Task: estimate the DFT (PBEsol) result for ordered In0.6Ga0.2Al0.2Sb (#1) (P1 order with 47% unlike pairs) (remark: doubtful: it includes the strain energy of another functional's geometry).
Answer: energy relative to the Cm order with 37% unlike pairs -2.339 meV/atom